First-principles data

- an extra C atom in amorphous Ir45Ta55, in one cell, at the most stable site, with nearby atoms Ta 2.11, Ta 2.14, Ta 2.19, Ta 2.22, Ta 2.34, Ta 2.42 Å away, without zero-point energy: PBEsol on rescaled r2SCAN geometries (remark: not checked against measurements; a learned potential made the glass) dissolution energy at the most stable site, per atom, with diamond as reference -1.59 eV
- adsorbate-free (0001) surface of the α polymorph of Al2O3, gain peak (mostly the antisymmetric C-H stretch of CH3 bonded to Si) in the infrared difference spectrum (after less before, reacting groups only, field normal to the surface, 20 cm-1 line width) of the step SiMe3Cl → SiMe3* + Cl*, 1.4 nm² cell: r2SCAN+rVV10 (remark: such values missed their lab check in r2SCAN+rVV10; other bonds also changed, which the equation doesn't show; the product may have lower forms) harmonic vibrational frequency 3074 1/cm
- SiH2I adsorbed on Si-terminated CoSi2(111) carrying 3.4 preadsorbed C2H5C5H4 per nm², 1.49 nm² cell: rev-vdW-DF2 (remark: this method missed its lab check on clean surfaces; the layer rearranges into a higher form than its reference, and a lower one may exist; the layer has a lower arrangement that the search missed) reaction energy to form it from the gases SiH4, HI and H2 -1.37 eV
- one HF molecule on free-standing graphene with a four-atom hole (one C and its three neighbours), at the transition state for passing through: r2SCAN+rVV10 vertical distance from the center of mass (COM) to the sheet's midplane 0.00 Å, lateral center-of-mass offset from the defect center 0.02 Å, acute angle between the line from the molecule's F to its H and the sheet's normal 90 degrees, QTAIM charge of the molecule -0.14 e, minimum distance between H of the molecule and C of the sheet 1.63 Å, H-F bond length in the molecule 0.966 Å
- one Sr atom on free-standing single-layer 1H-MoS2 with 3 vacant S columns around one ring: rev-vdW-DF2 on r2SCAN+rVV10 geometries (remark: the same calculation in r2SCAN+rVV10 missed its lab check; a lower state that displaces an atom of the sheet isn't counted) E_ads at the most favorable site, referenced to the isolated atom, positive for binding 4.59 eV, energy at the most stable site relative to an adatom on the pristine sheet -3.29 eV
- cubic ordered In0.75Al0.25As (P-43m), point defect Fe(i), an ordered alloy: hybrid DFT (HSE06) nearest-neighbor Fe-As distance (charge state +2) 2.50 Å, nearest-neighbor Fe-As distance (charge state +1) 2.46 Å
- α-In2Se3-structured GaInSe2Te monolayer ordered Se-Ga-Te-In-Se from its bottom face, the polar form is the one with its fourfold metal below, uniform polarization reversal at fixed lattice: DFT (r2SCAN) (remark: not checked against measurements; rough, as the gap is nearly or fully closed; the gap closes away from the polar form, so it's sensitive to the k-mesh) polarization reversal barrier out of the polar state 299.43 meV per 5-atom cell, polarization switching barrier from the reversed state back to the polar state 3.01 meV per 5-atom cell
- bare W(110), I atom (bonded to C, and to 2 W of the surface) of intact adsorbed EtI, coverage 0.88 per nm²: RPBE ΔSCF on r2SCAN+rVV10 geometries (remark: its lab check passed, but had no case like this; at best metastable, as a reacted form is lower) I 3d5/2 core-level binding energy relative to EF (calibrated against one experimental peak) 620.80 eV
- orthorhombic nickel monosilicide (NiSi) (Pnma), Ru randomly substituted for Ni, 12.0 per 100 lattice sites, or 24% of the Ni sites: DFT (PBEsol) (remark: a cell changed shape, which a film might not allow) typical Ru–Ru nearest-neighbor distance 2.88 Å, typical separation of Ru from its nearest Ni neighbour 2.76 Å, typical separation of Ru from its nearest Si neighbour 2.33 Å, typical Ni–Ni nearest-neighbor distance 2.70 Å, typical separation of Ni from its nearest Si neighbour 2.29 Å, typical Si–Si nearest-neighbor distance 2.61 Å
- β-Si3N4(0001) with 6.0 NH2 and 6.0 NH per nm², band of the antisymmetric C-H stretch of CH2 bonded to C and Ru (2 modes per cell) at the reacting site after the step Ru(dmbd)(CO)3 → Ru(dmbd)(CO)2* + CO (dmbd = 2,3-dimethylbutadiene), 1.5 nm² cell: rev-vdW-DF2 (remark: not checked against measurements; the product may have lower forms) infrared intensity per cell for polarization perpendicular to the surface 3.9 km/mol
- an adlayer of CHC on Al-terminated D023-ZrAl3(110), 1.47 nm² cell: rev-vdW-DF2 (remark: not checked against measurements; the surface itself rearranges; lies above a mixture of thinner and denser layers in rev-vdW-DF2) E_form per adsorbate (mean, 10.9 nm⁻², reference states CH4(g), H2(g)) 3.42 eV
- polar Pca2₁ Hf0.5Zr0.5O2 containing Zn on 3.12% of cation sites together with compensating O-site vacancies on 1.56% of O sites, clamped to the polar phase's (111) plane at +2% biaxial strain, in its own lowest orientation, one quasi-random Zr16Hf15ZnO63 cell: DFT (r2SCAN) (remark: not checked against measurements) film energy relative to the polar orthorhombic phase (Pca2_1) film 0.0 meV per formula unit